DFT results

We ran HSE06 hybrid DFT on HoBiS3 in Pnma (remark: 4f levels left out) and found that its calculated smallest direct band-gap energy E<sub>g</sub>,dir is 2.37 eV.

We ran r2SCAN meta-GGA on Ag<sub>5</sub>Pd<sub>6</sub>Sb(112) surface in Pmmm and found that its E<sub>surf</sub> is 1.2 J/m2.

When CrF<sub>7</sub>MgNa<sub>2</sub> in Imma is calculated with r2SCAN+U (on a learned potential's structures, which DFT didn't relax again where its forces were small, with any size correction from that potential's own relaxations), the activation energy for fluorine migration by the vacancy mechanism along the most favourable path is 0.607 eV.

When NiPdTe in Pnma is calculated with r2SCAN meta-GGA, the magnetization M is 0.0 Bohr magnetons per atom.

We ran r2SCAN+rVV10 on As<sub>2</sub>PSr in C2/m and found that its D<sub>calc</sub> is 4.64 g/cm^3, its energy above the lowest-energy combination of other phases is 11 meV per atom, its energy of cohesion is 3.66 eV atom⁻¹ and its density of states at the Fermi level is 0.02 per eV per atom.

When a neutral Te monovacancy in Al<sub>2</sub>GeTe in I-42d is calculated with r2SCAN meta-GGA, the net magnetic moment of the vacancy supercell relative to the pristine supercell is 0.00 Bohr magnetons.

We ran the study of doping limits (r2SCAN+rVV10, against HSE06's band edges) on Ag<sub>2</sub>GeMgTe<sub>4</sub> in I-42m and found that its n-type Fermi-level pinning position below the conduction band edge is 0.37 eV, its p-type dopability limit above the valence band edge is -0.04 eV and its max(n-type doping limit below CBM, p-type doping limit above VBM) is 0.37 eV.

We ran HSE06, as a correction to r2SCAN+rVV10 on AsBe<sub>2</sub>Ge<sub>2</sub>P<sub>3</sub>(11-1) surface in C2 (remark: about 0.3 eV less on a face of like energy) and found that its ionisation potential at the HSE06 level is 5.62 eV and its HSE06 electron affinity is 4.16 eV.

We ran r2SCAN+rVV10 on N<sub>4</sub>Sc<sub>4</sub>Zr(310) surface in I4/m and found that its E<sub>surf</sub> is 1.7 J/m2.

We ran r2SCAN meta-GGA on FeGe<sub>5</sub>Tc<sub>2</sub> in P-4n2 and found that its ΔH<sub>f</sub> is -0.1 eV atom⁻¹.

When the (0001) surface of Cu7Ge in P-6m2 is calculated with r2SCAN meta-GGA, the E<sub>surf</sub> is 1.3 J/m2.

We ran r2SCAN+rVV10 on boron subarsenide (AsB<sub>6</sub>) (remark: without LO-TO splitting) and found that its highest Γ-point phonon frequency is 1026 1/cm.

We ran r2SCAN meta-GGA on CNb<sub>3</sub>Si(130) surface in Cmcm and found that its E<sub>surf</sub> is 1.9 J/m2.

We ran r2SCAN+U with 3 eV on V on O<sub>9</sub>SrV<sub>4</sub> in P4/n (face: (1 1 1), u: V 3) and found that its OER overpotential is 1.01 V, its ΔG(OH* → O*) is 1.06 eV and its OH* binding free energy ΔG_OH is 0.04 eV.

When Al<sub>2</sub>GeMgN<sub>4</sub> in Pmn2<sub>1</sub> is calculated with an optimally tuned hybrid (PBE-based), the tuned short-range exact-exchange admixture is 27.0 % and the ⟨r²⟩ − ⟨r⟩² of the Wannier function used for tuning is 1.54 Å².

When Mg2Ag3Ga3 in Pmmm is calculated with r2SCAN meta-GGA, the G is 22 GPa and the Young's modulus (Y) is 61 GPa.

We ran r2SCAN meta-GGA on N<sub>3</sub>Y<sub>2</sub>Zr<sub>2</sub> in C2/m and found that its D<sub>calc</sub> is 6.16 g/cm^3, its energy above the lowest-energy combination of other phases is 42 meV per atom, its energy of cohesion is 6.53 eV atom⁻¹ and its density of states at the Fermi level is 0.33 per eV per atom.

We ran r2SCAN+rVV10 on LiTe<sub>10</sub>Ti<sub>5</sub> in P-1 and found that its surface energy γ of the lowest-energy face in its most stable termination is 0.19 J/m2 and its electron work function for the energetically most favorable surface orientation and termination is 4.98 eV.

We ran r2SCAN+rVV10 on GaGeMn in P4/nmm and found that its average volume per atom is 16 A^3/atom.

When Bi<sub>6</sub>O<sub>8</sub>Te in R-3 is calculated with the study of doping limits (r2SCAN, against HSE06's band edges), the p-type dopability limit above the valence band edge is 1.12 eV.

We ran DD-r2SCANH with spin-orbit coupling on HfO<sub>5</sub>Te in Cc and found that its calculated E<sub>gap</sub> is 3.9 eV.

When AlCo<sub>3</sub>Lu<sub>2</sub> in R-3m is calculated with r2SCAN meta-GGA, the G is 48 GPa and the Young's modulus (Y) is 125 GPa.

When Mo<sub>2</sub>Ni<sub>3</sub>O<sub>11</sub>Se in P-1 is calculated with r2SCAN+U, the D<sub>calc</sub> is 5.16 g/cm^3 and the energy above the lowest-energy combination of other phases is -1 meV per atom.

When Co(H<sub>2</sub>PO<sub>2</sub>)Cl·H<sub>2</sub>O in Pbca is calculated with r2SCAN meta-GGA, the G is 9 GPa and the Young's modulus (Y) is 23 GPa.